First-principles data

Compound & Symmetry & System & Method & Remark & Result \\
\hline
c-silicon & - & pair made of a substitutional Se atom and a substitutional Sn atom, total magnetic moment 0 μB for q = +2 and 1 μB for q = +1 & HISS & other motions may carry the capture; such barriers missed their lab check, and real ones can be far lower & Marcus-theory energy barrier to electron capture, initial charge +2 1.88 eV \\
monoclinic IGZO & P2/m & pair made of Li replacing Zn and N replacing O, with an ordered cation distribution, O site with local environment 2 Ga + 2 Zn, mean neighbour distance 2.03 Å, net spin moment 2 μB when the charge is +2 and 1 μB when it is +1, in a metastable geometry when it is +1 & HSE06 hybrid DFT & one charge is never the lowest (negative U); such barriers missed their lab check, and real ones can be far lower & Marcus-theory energy barrier to electron capture, initial charge +2 0.03 eV; height of the crossing point above the initial-state minimum in the configuration coordinate diagram, hole capture at q = +1 0.02 eV; activation barrier for capture of a hole at charge +1, Marcus model 0.02 eV \\
wurtzite GaN & P63mc & Fe on Ga's site next to a vacancy of Ga, net spin 5 μB at charge -1 and 6 μB at charge -2 & r2SCAN meta-GGA & may be a broken-symmetry spin state; the spin is unsure; a lower electronic state was found; such barriers missed their lab check, and real ones can be far lower & activation barrier for capture of a hole at charge -2, Marcus model 0.81 eV \\
diamond (carbon) & - & substitutional S atom, total magnetic moment 1 μB for q = +1 and 0 μB for q = 0 & DD-r²SCAN & other motions may carry the capture; the carrier changes its orbital on the way; such barriers missed their lab check, and real ones can be far lower & Marcus-theory energy barrier to electron capture, initial charge +1 0.48 eV \\
ordered Hf$_{0.5}$Zr$_{0.5}$O$_{2}$ & Pc & Fe replacing Hf, N↑ − N↓ equivalent to 4 μB at q = +2 and 5 μB at q = +1, higher-lying local minimum at q = +2 & r2SCAN meta-GGA & the same atoms are lower as another defect; may be a broken-symmetry spin state; the spin is unsure; a lower electronic state was found; the carrier changes its orbital on the way; the host also self-traps holes; from an extrapolated curve; such barriers missed their lab check, and real ones can be far lower & activation barrier for capture of a hole at charge +1, Marcus model 0.09 eV \\
monoclinic HfO2 & P21/c & interstitial H next to interstitial O, net spin 1 μB at charge +2 and 0 μB at charge +1, in a metastable form at charge +1 & HISS & the pair isn't bound at some charges; one vibration describes it poorly; one charge is only metastable; from an extrapolated curve; such barriers missed their lab check, and real ones can be far lower & Marcus-theory energy barrier to electron capture, initial charge +2 1.83 eV \\
bixbyite In2O3 & Ia-3 & Os on In's site, on the In site with 6 O neighbours at a mean 2.19 Å, net spin 2 μB at charge +3 and 3 μB at charge +2, in a metastable form at charge +2 & r2SCAN meta-GGA & such barriers missed their lab check, and real ones can be far lower & Marcus-theory energy barrier to electron capture, initial charge +3 0.03 eV \\
3C-gallium phosphide & - & Cu replacing Ga, total magnetic moment 2 μB for q = 0 and 1 μB for q = -1 & HISS & such barriers missed their lab check, and real ones can be far lower & activation barrier for capture of a hole at charge -1, Marcus model 0.10 eV \\